Calculated properties

Q: What does HSE06 give for mercury [R3̄m] (r2SCAN-optimized geometry) (remark: the lattice has imaginary phonons at 295 K in one or more functionals)?
A: The average Fermi velocity is 16.0 ×10⁵ m/s.

Q: What does r2SCAN give for an In atom (bonded to 5 O at 2.08 to 2.22 Å) in amorphous In-Ga-Zn-O (In:Ga:Zn = 5:1:6) (quenched sample no. 2, free of defects) (remark: such values missed their lab check, which had only other elements; a learned potential made the glass)?
A: The C_Q(¹¹⁵In) is -173 MHz and the quadrupolar asymmetry parameter η_Q is 0.49.

Q: What does transition-state theory on HSE06-D3(BJ)//r2SCAN+rVV10 with a ωB97M-V cluster correction give for the etch step (*Si)2(*SiF)SiF + ClF(g) → (*Si)(*SiF)SiF2 + *SiCl (ClF breaking the Si-Si back bond) on Si(100)-(2×1), with one F on each dimer atom (1.18 nm² cell) (remark: r2SCAN+rVV10 missed its lab check on barriers; a lower path may exist)?
A: The log10 of the reaction rate per free site in s⁻¹ from the gas phase at 1 Torr and 25 °C is -10.0, the log10 of the reaction rate per free site in s⁻¹ from the gas phase at 1 Torr and 250 °C is -4.5, the log10 of the reaction rate per free site in s⁻¹ from the gas phase at 1 Torr and 600 °C is -1.4, the log base 10 of the per-second reaction rate constant of the adsorbed species at 25 °C is -3.5 and the log base 10 of the per-second reaction rate constant of the adsorbed species at 250 °C is 3.5.

Task: estimate the harmonic transition-state theory on rev-vdW-DF2 result for the elementary step SiH₂CH₃* + * → CH₃* + SiH₂* on Si-terminated Mo₃Si(110) (remark: this method missed its lab check on barriers).
Answer: decadic logarithm of the forward rate coefficient in s⁻¹ at 200 °C 1.6, decadic logarithm of the forward rate coefficient in s⁻¹ at 300 °C 3.5, decadic logarithm of the forward rate coefficient in s⁻¹ at 400 °C 4.8 and log10 of the reverse rate constant in s⁻¹ at 300 °C, per site at unit coverages 5.1

Q: What does PBE0-D3(BJ)//ωB97X-D3(BJ) give for the gas-phase ion-pair formation e⁻ + HfF4(py) → HfF4⁻ + pyridine⁺ + e⁻ (py: pyridine) (remark: not checked against measurements)?
A: The thermochemical threshold at 0 K is 9.61 eV.

Q: What does r2SCAN+rVV10 give for a coherent epitaxial Co layer on the clean θ-TaN(0001) surface with Ta as the outermost substrate layer (remark: this method missed its lab check on wetting; the slab's magnetism may be an artefact)?
A: The cohesive energy per atom of the first monolayer on the substrate, including film–substrate bonding, vs. free atoms (positive = bound) is 5.03 eV.

Task: estimate the PBEsol on r2SCAN+rVV10 geometries result for SrTiO₃ (perovskite, 4 f.u. cell, 1 Hf in place of Ti) ((001) layer strained to match SrRuO₃ in plane, space group P4, pseudocubic setting with a ≤ b) (remark: this method missed its lab check; functionals give different space groups; for one orientation of the dopants).
Answer: optical dielectric constant ε_opt (E ∥ a) 5.68, relative permittivity at optical frequencies for E ∥ b 5.68 and electronic (ion-clamped) permittivity along c 5.48

Q: What does LDA give for Bi-doped anatase TiO₂ with 1 Bi on the Ti sublattice and 1 H at interstitial sites per 8 f.u. (lowest in energy of the arrangements tried, cell shape and volume relaxed, space group P1, parent anatase cell axes with a ≤ b) (remark: not checked against measurements; the cell is polar, so this may be a frozen ferroelectric's response; includes local shifts around the defects)?
A: The ionic polarization calculated from formal charges is 7.4 μC/cm2.

Task: estimate the r2SCAN+rVV10 result for a free-standing (10-10) film of 6 cation layers cut from wurtzite (P63mc) ZnO (2×1 cell, with 2 × (O replaced by 2 F) on each face per 34 Å² cell) (remark: not checked against measurements).
Answer: polar displacement ratio u_mid/u_bulk (mid-film component along u_bulk) 100 %, size of the in-plane polar shift between the cation and anion sublattices in the middle of the film 0.626 Å and magnitude of the relative cation–anion displacement along the surface normal in the middle of the slab 0.000 Å

Task: estimate the HSE06 on r2SCAN geometries result for an O atom (neighbours Ga at 1.85 Å (which has 4 O), In at 2.03 Å (4 O), In at 2.13 Å (5 O); 5.2 Å from the defect) at an O vacancy holding one H (charge 0; as H on metal; the missing O was bonded to 1 In and 2 Ga; nearest metals Ga at 1.9 Å, In at 2.1 Å, Ga at 2.6 Å, Zn at 2.7 Å and In at 3.3 Å) in amorphous In-Ga-Zn-O (In:Ga:Zn = 1:2:1) (remark: not checked against measurements; a learned potential made the glass; this form is never the stable one in HSE06).
Answer: ¹⁷O a_iso -23.0 MHz, ¹⁷O hyperfine coupling A_xx (smallest-magnitude principal value) -15.3 MHz, ¹⁷O hyperfine coupling A_yy (intermediate-magnitude principal value) -15.6 MHz and largest-magnitude principal value of the ¹⁷O hyperfine tensor -38.0 MHz

Q: What does r2SCAN give for polar orthorhombic (Pca21) ZrO2 with La on 6.25% of the cation sites, Ge on 3.12% of the cation sites and compensating vacancies on 1.56% of the O sites (stress-free, one quasi-random Zr29La2GeO63 cell, single domain, axis 1 the long one and 3 along the polarization as counted from fluorite) (remark: not checked against measurements; uncertain, as one strain is very soft)?
A: The piezoelectric strain constant d33 is -1.1 pm/V, the piezoelectric strain constant d31 is -2.5 pm/V, the piezoelectric strain constant d32 is -3.2 pm/V, the piezoelectric strain constant d15 is 7.2 pm/V and the piezoelectric strain constant d24 is 10.7 pm/V.

Q: What does ωB97M-V//r2SCAN+rVV10 give for the etch step (*Si)GeCl3 + Cl2(g) → *SiCl + GeCl4(g) (Cl2 breaking the last Ge-Si back bond; once the site has reacted with 2 Cl2) on Si₀.₅Ge₀.₅(100) 2×1 with a single Cl bonded to each dimer atom (Ge site, starting bonds (Å): Cl 2.17, Cl 2.17, Cl 2.17, Si 2.52, cell 1.22 nm²) (remark: not checked against measurements; includes the strain of a crowded layer; one random arrangement of the alloy)?
A: The reaction energy from the separated reactants to the separated products is -3.49 eV.

Q: What does HSE06 ΔSCF on r2SCAN+rVV10 geometries give for an O atom (in CO2; bonded to C, and to In of the surface) of reacted CO2 (turned into CHO3 (with OH from the slab, on In and Zn)) on amorphous InGaZnO₄ surface at a coverage of 6.9 OH per nm² (adsorbed at an areal density of 0.86/nm²) (remark: not checked against measurements; one small patch, and a learned potential made the glass; the surface is metastable, as it has a lower form; other products may be lower)?
A: The E_B(O 1s) − E_B(O 1s, O bonded to C in CO₂ gas) is -4.36 eV.

Q: What does ωB97X-D3(BJ) give for gaseous CuCl(C2Me2)⁻ (doublet, anion of: (2-butyne)chlorocopper)?
A: The energy of zero-point vibrations is 2.324 eV.

Task: estimate the r2SCAN+rVV10 with PBEsol's Born charges and ε∞ result for C-doped anatase TiO₂ (1 C replacing Ti per 8 f.u.) (stress-free, space group P1, the ideal anatase cell's axes a ≤ b, single domain at 0 K and fixed strain) (remark: this method missed its lab check; the cell is polar, so this may be a frozen ferroelectric's response).
Answer: dielectric constant along b between fields of ±1 MV/cm 41.1, induced polarisation along the b axis at 1 MV/cm, in the stiffer sense 3.39 μC/cm2, energy storage density at 1 MV/cm along b, in the stiffer direction 1.66 J/cm³, induced polarization along b at 1 MV/cm for the field polarity with the larger response 3.71 μC/cm2 and energy storage density at 1 MV/cm along b, in the softer direction 1.88 J/cm³

Q: What does r2SCAN ΔSCF on HSE06 geometries give for an In atom (bonded to 6 O at 2.09 to 2.38 Å; 6.5 Å into the amorphous InGa3Zn2O8 from the interface) in a stack of amorphous Al2O3 on amorphous InGa3Zn2O8 (remark: atoms' shifts narrowly missed their lab check; one small model of the interface)?
A: The indium 3d binding energy minus its average over the interior of the amorphous InGa₃Zn₂O₈ layer is 0.35 eV.

Q: What does ωB97X-D3(BJ) give for gaseous SbO2F⁺ (doublet, cation of: fluorodioxoantimony)?
A: The highest Hirshfeld spin population among the oxygen atoms is 0.98 and the net Hirshfeld spin population at the F site is 0.01.

Q: What does PBEsol give for B₃CoV [Cmcm] (r2SCAN-relaxed structure, c < a < b)?
A: The ρ₀λ product along a (constant mean free path approximation) is 11.9 ×10⁻¹⁶ Ω m², the b-axis ρ₀λ figure of merit in the constant-mean-free-path approximation is 28.1 ×10⁻¹⁶ Ω m², the ρ₀λ product along c (constant mean free path approximation) is 10.2 ×10⁻¹⁶ Ω m² and the ρ_0λ from the directionally averaged conductivity in the constant-mean-free-path approximation is 13.8 ×10⁻¹⁶ Ω m².

Task: estimate the optB88-vdW//r2SCAN+rVV10 result for the reaction O-H* + HfCp2Cl2 → O-Hf(C5H5)Cl2* + CpH (HfCp2Cl2 = dichlorobis(cyclopentadienyl)hafnium) on Cu₂O(100) with bridging OH at an areal density of 5.6/nm², standing in for copper's native oxide (1.43 nm² supercell) (remark: r2SCAN+rVV10 missed its lab check on barriers).
Answer: activation barrier from the adsorbed state 1.32 eV and apparent barrier (transition state vs. separated reactants) 0.13 eV

Q: What does r2SCAN+rVV10 give for O-deficient orthorhombic Pca2_1 HfO₂ with uncompensated vacancies on 3.12% of the O sites (Hf₃₂O₆₂ cell, single-domain (111) film at +2% equibiaxial strain, index 1 for the long axis and 3 for the direction of polarization with respect to fluorite)?
A: The piezoelectric tensor component e33 at fixed internal coordinates is 0.62 C/m2, the internal-relaxation part of the piezoelectric stress coefficient e33 is -2.21 C/m2 and the C33 (clamped-ion) is 422 GPa.

Task: estimate the r2SCAN result for an O atom (bonded to 2 In and 2 Zn; 3.79 Å from the defect) at interstitial H (charge -1; as H on metal; nearest metals Zn at 1.7 Å, Zn at 1.8 Å, In at 2.8 Å, Zn at 2.9 Å and Zn at 3.1 Å) in a-InZnO (In:Zn = 1:1) (remark: such values missed their lab check; a learned potential made the glass; usually not the lowest form at this charge).
Answer: ¹⁷O quadrupolar coupling constant C_Q -3.23 MHz and quadrupolar asymmetry parameter η_Q 0.68

Q: What does HISS give for a near-interface V_As at the cation-terminated In₀.₅Ga₀.₅As(001)/Al₂O₃ interface (4.8 Å into the In0.5Ga0.5As from interface 2, the lower cation-terminated (001) face of In0.5Ga0.5As against Al2O3, at a site bonded to 2 Ga + 2 In, Fermi level at the VBM of In0.5Ga0.5As, against grey As) (remark: one site in one model; not checked against measurements)?
A: The defect formation energy in charge state +3 is 2.46 eV, the defect formation energy in charge state +2 is 2.75 eV, the defect formation energy in charge state +1 is 2.43 eV and the defect formation energy in charge state -1 is 4.30 eV.

Task: estimate the HSE06 on r2SCAN+rVV10 geometries result for a free-standing HfO₂ slab (parent phase: tetragonal P42/nmc, orientation: (112), cation layers: 3) (symmetry-restricted bare slab, Miller indices for a 3.6 × 3.6 × 5.2 Å cell) (remark: not checked against measurements).
Answer: bulk energy difference ΔE, parent phase minus monoclinic (P21/c) phase 154.7 meV per cation

Q: What does HSE06 on r2SCAN geometries give for an In atom (with a share of the trapped electrons; neighbours O at 2.14, 2.15, 2.31 and 2.33 Å; nearest metal In at 3.04 Å; 2.55 Å from the defect) at interstitial H (charge -1; as a hydroxyl; nearest metals In at 2.5 Å, In at 2.6 Å, In at 2.7 Å, Zn at 2.8 Å and In at 2.8 Å) in amorphous In-Ga-Zn-O (In:Ga:Zn = 3:1:1) (remark: such values missed their lab check, which had only other elements; a learned potential made the glass; metals trap two of the electrons, and in HSE06 such forms are almost never as stable as charge +1; includes a lasting rearrangement of the glass)?
A: The C_Q(¹¹⁵In) is -428 MHz and the quadrupolar asymmetry parameter η_Q is 0.30.

Task: estimate the r2SCAN+rVV10 result for SiMe3(NHSiMe3) adsorbed on a free sheet of graphene (intact molecule, surface coverage 0.77 nm^-2).
Answer: net atoms-in-molecules (Bader) charge on the adsorbate 0.00 e and change in work function on adsorption (ΔΦ) -0.11 eV

Q: What does optB88-vdW//r2SCAN+rVV10 give for the reaction O-[C4H12NSi]* + HfCl4 → O-HfCl3* + [C4H12NSi]Cl* at a full inhibitor layer of (dimethylamino)trimethylsilane (bound by SiMe3(NMe2) → SiC4H12N* + CH3*; 0.9 per nm²) on bare amorphous Al2O3 (1.11 nm² cell) (remark: not checked against measurements; one patch of a glass that a learned potential made)?
A: The ΔE_rxn (separated reactants → adsorbed products) is -1.31 eV.

Task: estimate the r2SCAN on PBEsol geometries result for nickel atoms randomly occupying aluminum lattice sites in Al₃Ni₂ [P3̄m1] (defect-to-lattice-site ratio 3.0:100, corresponding to 5% of the aluminum positions).
Answer: DOS at E_F 0.33 states/(eV atom)

Task: estimate the HSE06 result for substitutional W on the Si site in 4H-silicon carbide (4H polytype, charge +1, spin 1/2, on the quasi-cubic site of Si, about Cs symmetry, nucleus: Si with 4 C at 1.88 to 1.89 Å, 3.18 Å from the atom with the most spin) (remark: the isotropic part lacks core polarization).
Answer: eigenvalue of A(²⁹Si) closest to zero -56.0 MHz, ²⁹Si hyperfine parameter A_2 (principal values ordered by magnitude) -56.2 MHz and ²⁹Si HF tensor principal value A_ii (largest in magnitude) -68.8 MHz

Task: estimate the HSE06 result for a native Si interstitial in quartz (silica) [P3₂21] (net spin moment: 0 μB for charge +2, 1 μB for charge +1, metastable defect configuration for charge +1).
Answer: generalized coordinate change ΔQ, charge states +2/+1 8.20 amu^½ Å and maximum ionic displacement between the +2 and +1 charge states 0.82 Å

Task: estimate the dielectric-dependent range-separated hybrid r2SCAN result for Sn-substitutional Cu in freestanding ML 1T-SnS₂ (remark: a further charge may be stable; a charge is only barely stable).
Answer: most positive thermodynamically stable charge 2 e and lowest stable charge state -2 e

Q: What does r2SCAN give for substitutional Fe on the La site in hexagonal lanthanum oxide (most stable geometry for each charge state) (remark: not checked against measurements)?
A: The relaxation volume at charge +1, Fermi level at the top of the valence band is -3.0 Å3 and the charge-state +1 relaxation volume, Fermi level pinned to the conduction band edge is -2.7 Å3.

Task: estimate the ωB97M-V/C-PCM//B3LYP-D4 result for aqueous-phase silicon–oxygen bond scission by H₃PO₄ in silicon oxynitride modeled as the Si(NHSiH₃)₂(OH)-OSiH₃ cluster (plus 3 explicit H2O, etchant conc. 1 M, proceeding associatively) (remark: this method missed its lab check).
Answer: Gibbs free energy of association of the separated reactants into the reactant complex at 25 °C 16.8 kJ mol⁻¹, relative Gibbs energy of TS1 (Si-O formation, 25 °C, separated reactants taken as zero) 46.8 kJ mol⁻¹, relative free energy ΔG of the adduct IM1 at 25 °C (separated reactants taken as zero) 10.5 kJ mol⁻¹, ΔG‡(TS2, H transfer) measured from the separated reactants at 25 °C 28.2 kJ mol⁻¹, Gibbs free energy of the second intermediate (adduct) relative to the separated reactants at 25 °C 5.3 kJ mol⁻¹ and Gibbs free energy of TS3 (Si-O bond formation) relative to the separated reactants at 25 °C 45.2 kJ mol⁻¹